Calculated properties

[r2SCAN] MoVS4 (P-6m2): net spin moment = 0.16 μ_B/atom
[revTPSS] rhombohedral Bi1 Fe1 O3 (R3c, rhombohedral), -0.5% biaxial strain in the (0001) plane (remark: not the ground state): net spin moment = 0.66 μ_B/atom [experiment: Bi1 Fe1 O3 (perovskite): saturation moment per atom 0.01 μB (in a saturating field, 5 K, weak ferromagnetism of canted antiferromagnet, epitaxial film, SQUID magnetometry)]